DFT results

When an anatase cell of 8 TiO2 units with 1 Bi and 1 Ta occupying Ti positions (lowest-energy configuration found, zero stress, space group P1, axes of the ideal anatase cell with a ≤ b) is calculated with r2SCAN+rVV10 (remark: not checked against measurements; the cell is polar, so this may be a frozen ferroelectric's response; includes local shifts around the defects), the ionic polarization calculated from formal charges is 5.9 μC/cm². When a rutile cell of 8 TiO2 formula units with 1 Ti replaced with Mg and 1 O atom removed (most stable ordering in the search, (110) layer under +2% equibiaxial strain, P1 phase, a ≤ b along the ideal rutile axes) is calculated with r2SCAN+rVV10 (remark: not checked against measurements; for one orientation of the dopants; the cell is polar, so this may be a frozen ferroelectric's response; undoped rutile TiO2 comes out much too soft; includes local shifts around the defects), the ionic polarization calculated from formal charges is 13.6 μC/cm². When the perovskite polymorph of SrTiO3 ((110) film clamped to the lattice of BaSnO3, space group Cc, pseudocubic axes a ≤ b) is calculated with r2SCAN+rVV10 (remark: not checked against measurements; the cell is polar, so this may be a frozen ferroelectric's response; omits the quantum motion that keeps real SrTiO3 non-polar), the ionic polarization calculated from formal charges is 39.0 μC/cm². We ran DFT-LDA on perovskite-phase BaTiO3 with Zr occupying 5 of the Ti sites in 8 formula units (one stress-free SQS supercell, Pm symmetry, a_pc ≤ b_pc ≤ c_pc) (remark: not checked against measurements; functionals give different space groups; the cell is polar, so this may be a frozen ferroelectric's response; includes local shifts around the defects) and found that its ionic polarization calculated from formal charges is 9.7 μC/cm². We ran DFT-LDA on Zr-doped rutile TiO2 (4 Zr replacing Ti in 8 formula units) (one SQS realization, zero-stress geometry, s.g. Cm, axes in the parent rutile setting with a ≤ b) (remark: not checked against measurements; the cell is polar, so this may be a frozen ferroelectric's response; undoped rutile TiO2 comes out much too soft; includes local shifts around the defects) and found that its ionic polarization calculated from formal charges is 7.7 μC/cm². When rutile TiO2 with 1 Sn for Ti in 8 formula units ((110) film clamped to the lattice of IrO2, space group P1, the ideal rutile cell's axes a ≤ b) is calculated with DFT-LDA (remark: not checked against measurements; the cell is polar, so this may be a frozen ferroelectric's response; undoped rutile TiO2 comes out much too soft; includes local shifts around the defects), the ionic polarization calculated from formal charges is 14.3 μC/cm². When anatase (TiO2)_8 containing 1 substitutional Zr at Ti positions ((101) film at +2% biaxial strain, space group P1, the ideal anatase cell's axes) is calculated with r2SCAN+rVV10 (remark: not checked against measurements; the cell is polar, so this may be a frozen ferroelectric's response; includes local shifts around the defects), the ionic polarization calculated from formal charges is 2.1 μC/cm². When rutile TiO2 with 2 Al for Ti and 1 O vacancy in 16 formula units (lowest arrangement found, (100) film clamped to the lattice of RuO2, space group P1, the ideal rutile cell's axes) is calculated with GGA-PBEsol (remark: not checked against measurements; the rutile cell can't hold a distortion that may lower it; the cell is polar, so this may be a frozen ferroelectric's response; undoped rutile TiO2 comes out much too soft; includes local shifts around the defects), the ionic polarization calculated from formal charges is 23.7 μC/cm². We ran GGA-PBEsol on perovskite SrTiO3 with 1 Sc for Ti and 1 Ta for Ti in 4 formula units (lowest arrangement found, stress-free, space group P1, pseudocubic axes a ≤ b ≤ c) (remark: not checked against measurements; functionals disagree on how polar it is; the cell is polar, so this may be a frozen ferroelectric's response; omits the quantum motion that keeps real SrTiO3 non-polar; includes local shifts around the defects) and found that its ionic polarization calculated from formal charges is 10.1 μC/cm². We ran GGA-PBEsol on perovskite SrTiO3 with 1 Zr for Ti in 4 formula units ((001) film clamped to the lattice of SrVO3, space group P4, pseudocubic axes a ≤ b) (remark: not checked against measurements; for one orientation of the dopants; the cell is polar, so this may be a frozen ferroelectric's response; omits the quantum motion that keeps real SrTiO3 non-polar; includes local shifts around the defects) and found that its ionic polarization calculated from formal charges is 15.7 μC/cm². We ran DFT-LDA on vacancy-containing CaTiO3 perovskite (1 Ca-site and 1 O-site vacancy in 8 formula units) (most stable configuration found, stress-free, Pm symmetry, pseudocubic setting (a ≤ b ≤ c)) (remark: not checked against measurements; functionals give different space groups; the cell is polar, so this may be a frozen ferroelectric's response; includes local shifts around the defects) and found that its ionic polarization calculated from formal charges is 16.3 μC/cm². When a rutile cell of 16 TiO2 formula units with 2 Ti replaced with Al and 1 O atom removed (film orientation: (101), strain: 50% of that for lattice match to MoO2, configuration: lowest-energy found, space group: P1, axes: ideal rutile) is calculated with r2SCAN+rVV10 (remark: not checked against measurements; the rutile cell can't hold a distortion that may lower it; for one orientation of the dopants; the cell is polar, so this may be a frozen ferroelectric's response; undoped rutile TiO2 comes out much too soft; includes local shifts around the defects), the ionic polarization calculated from formal charges is 7.8 μC/cm². We ran r2SCAN+rVV10 on an anatase cell of 8 TiO2 units with 1 In and 1 P occupying Ti positions (lowest-energy configuration found, zero stress, space group Cm, ideal anatase axes with a ≤ b) (remark: not checked against measurements; the cell is polar, so this may be a frozen ferroelectric's response; includes local shifts around the defects) and found that its ionic polarization calculated from formal charges is 14.0 μC/cm². We ran GGA-PBEsol on (Y, H) co-doped rutile TiO2 (1 Ti-site Y and 1 interstitial H in 8 f.u.) (energetically most favorable arrangement found, stress-free (P1), referred to the ideal rutile cell with a ≤ b) (remark: not checked against measurements; the cell is polar, so this may be a frozen ferroelectric's response; undoped rutile TiO2 comes out much too soft; includes local shifts around the defects) and found that its ionic polarization calculated from formal charges is 17.4 μC/cm². When perovskite SrTiO3 with 1 In for Ti and 1 F for O in 8 formula units (lowest arrangement found, stress-free, space group P1, pseudocubic axes a ≤ b ≤ c) is calculated with DFT-LDA (remark: not checked against measurements; the cell is polar, so this may be a frozen ferroelectric's response; omits the quantum motion that keeps real SrTiO3 non-polar; includes local shifts around the defects), the ionic polarization calculated from formal charges is 9.8 μC/cm². When anatase-phase TiO2 with 1 Ba substituted for Ti and 1 O atom removed in a cell of 8 formula units (lowest-energy configuration found, zero stress, space group Cm, ideal anatase axes with a ≤ b) is calculated with DFT-LDA (remark: not checked against measurements; the anatase cell is probably only metastable; the anatase cell is partly reconstructed; an anion lies between two sites, so this means little; functionals give different space groups; the cell is polar, so this may be a frozen ferroelectric's response; includes local shifts around the defects), the ionic polarization calculated from formal charges is 45.0 μC/cm². When SrTiO3 (perovskite, 4 f.u.) with Nd-for-Sr substitution (×2) and Sr vacancy (×1) (stress-free monoclinic Cm phase, most stable ordering found, pseudocubic frame with a ≤ b ≤ c) is calculated with GGA-PBEsol (remark: not checked against measurements; the cell is polar, so this may be a frozen ferroelectric's response; omits the quantum motion that keeps real SrTiO3 non-polar; includes local shifts around the defects), the ionic polarization calculated from formal charges is 9.4 μC/cm². We ran GGA-PBEsol on a rutile cell of 8 TiO2 formula units with 2 Ti replaced with Ga and 1 O atom removed ((110) film with in-plane lattice fixed to MoO2, most favorable arrangement found, P1 symmetry, a ≤ b in the ideal rutile frame) (remark: not checked against measurements; for one orientation of the dopants; the cell is polar, so this may be a frozen ferroelectric's response; undoped rutile TiO2 comes out much too soft; includes local shifts around the defects) and found that its ionic polarization calculated from formal charges is 7.1 μC/cm². When the perovskite polymorph of SrTiO3 ((110)-oriented film under -0.5% biaxial strain, space group P1, pseudocubic setting with a ≤ b) is calculated with GGA-PBEsol (remark: not checked against measurements; functionals disagree on whether it's polar; the cell is polar, so this may be a frozen ferroelectric's response; its symmetry isn't settled; omits the quantum motion that keeps real SrTiO3 non-polar), the ionic polarization calculated from formal charges is 9.6 μC/cm². We ran GGA-PBEsol on a rutile cell of 16 TiO2 formula units with 1 Ti replaced with Mg and 1 O atom removed (minimum-energy configuration among those examined, no residual stress, sp. gr. Cm, rutile parent-cell axes (a ≤ b)) (remark: not checked against measurements; the cell is polar, so this may be a frozen ferroelectric's response; undoped rutile TiO2 comes out much too soft; includes local shifts around the defects) and found that its ionic polarization calculated from formal charges is 13.3 μC/cm². When perovskite SrTiO3 with 4 Ca for Sr in 8 formula units (one quasi-random cell, (111) film at 0% biaxial strain, space group P1, pseudocubic axes a ≤ b ≤ c) is calculated with r2SCAN+rVV10 (remark: not checked against measurements; the perovskite cell's tilts and polarity may come from its cation order; the cell is polar, so this may be a frozen ferroelectric's response; omits the quantum motion that keeps real SrTiO3 non-polar; includes local shifts around the defects), the ionic polarization calculated from formal charges is 25.7 μC/cm². When (In, Li) co-doped rutile TiO2 (2 Ti-site In and 2 interstitial Li in 8 f.u.) (energetically most favorable arrangement found, stress-free (C2), referred to the ideal rutile cell with a ≤ b) is calculated with DFT-LDA (remark: not checked against measurements; the cell is polar, so this may be a frozen ferroelectric's response; undoped rutile TiO2 comes out much too soft; includes local shifts around the defects), the ionic polarization calculated from formal charges is 5.8 μC/cm². We ran r2SCAN+rVV10 on anatase (TiO2)_8 containing 1 substitutional S at O positions (stress-free, space group P1, the ideal anatase cell's axes a ≤ b) (remark: not checked against measurements; functionals give different space groups; the cell is polar, so this may be a frozen ferroelectric's response; includes local shifts around the defects) and found that its ionic polarization calculated from formal charges is 13.9 μC/cm². We ran r2SCAN+rVV10 on (Al, H) co-doped rutile TiO2 (1 Ti-site Al and 1 interstitial H in 8 f.u.) ((110) film with in-plane lattice fixed to SnO2, most favorable arrangement found, P1 symmetry, a ≤ b in the ideal rutile frame) (remark: not checked against measurements; the cell is polar, so this may be a frozen ferroelectric's response; undoped rutile TiO2 comes out much too soft; includes local shifts around the defects) and found that its ionic polarization calculated from formal charges is 17.2 μC/cm². When perovskite SrTiO3 with 1 Zr for Ti in 4 formula units ((110) film at -2% biaxial strain, space group P1, pseudocubic axes a ≤ b) is calculated with DFT-LDA (remark: not checked against measurements; for one orientation of the dopants; the cell is polar, so this may be a frozen ferroelectric's response; omits the quantum motion that keeps real SrTiO3 non-polar; includes local shifts around the defects), the ionic polarization calculated from formal charges is 7.2 μC/cm². When perovskite-phase SrTiO3 with Ba occupying 4 of the Sr sites in 8 formula units (one quasi-random cell, (001) film clamped to the lattice of SrRuO3, space group P42mc, pseudocubic axes a ≤ b) is calculated with r2SCAN+rVV10 (remark: not checked against measurements; for one orientation of the dopants; the cell is polar, so this may be a frozen ferroelectric's response; omits the quantum motion that keeps real SrTiO3 non-polar; includes local shifts around the defects), the ionic polarization calculated from formal charges is 19.6 μC/cm². We ran DFT-LDA on (Be, H) co-doped rutile TiO2 (1 Ti-site Be and 2 interstitial H in 8 f.u.) (energetically most favorable arrangement found, stress-free (P1), referred to the ideal rutile cell with a ≤ b) (remark: not checked against measurements; the rutile cell is partly reconstructed; the cell is polar, so this may be a frozen ferroelectric's response; undoped rutile TiO2 comes out much too soft; includes local shifts around the defects) and found that its ionic polarization calculated from formal charges is 16.9 μC/cm². We ran DFT-LDA on (La, Na) co-doped Ruddlesden-Popper Sr2TiO4 (1 La and 1 Na on Sr sites per 4 formula units) (lowest arrangement found, stress-free, space group Cm, the ideal Ruddlesden-Popper cell's axes a ≤ b) (remark: not checked against measurements; the cell is polar, so this may be a frozen ferroelectric's response; includes local shifts around the defects) and found that its ionic polarization calculated from formal charges is 5.1 μC/cm². We ran GGA-PBEsol on perovskite BaTiO3 with 1 Ga for Ti and 1 F for O in 8 formula units (lowest arrangement found, stress-free, space group Cm, pseudocubic axes a ≤ b ≤ c) (remark: not checked against measurements; the cell is polar, so this may be a frozen ferroelectric's response; includes local shifts around the defects) and found that its ionic polarization calculated from formal charges is 18.7 μC/cm². When (La, Al) co-substituted perovskite CaTiO3 (2 La on Ca sites and 2 Al on Ti sites per 8 formula units) (single stress-free SQS cell, P1, axes a_pc ≤ b_pc ≤ c_pc) is calculated with r2SCAN+rVV10 (remark: not checked against measurements; the perovskite cell's tilts and polarity may come from its cation order; the cell is polar, so this may be a frozen ferroelectric's response; includes local shifts around the defects), the ionic polarization calculated from formal charges is 5.6 μC/cm². We ran r2SCAN+rVV10 on perovskite SrTiO3 with 4 Ca for Sr in 8 formula units (one quasi-random cell, (001) film clamped to the lattice of SrMoO3, space group Pm, pseudocubic axes a ≤ b) (remark: not checked against measurements; the perovskite cell's tilts and polarity may come from its cation order; for one orientation of the dopants; the cell is polar, so this may be a frozen ferroelectric's response; omits the quantum motion that keeps real SrTiO3 non-polar; includes local shifts around the defects) and found that its ionic polarization calculated from formal charges is 36.6 μC/cm². When Zr-doped rutile TiO2 (3 Zr replacing Ti in 8 formula units) (one SQS realization, zero-stress geometry, s.g. Cm, axes in the parent rutile setting with a ≤ b) is calculated with DFT-LDA (remark: not checked against measurements; the cell is polar, so this may be a frozen ferroelectric's response; undoped rutile TiO2 comes out much too soft; includes local shifts around the defects), the ionic polarization calculated from formal charges is 10.3 μC/cm².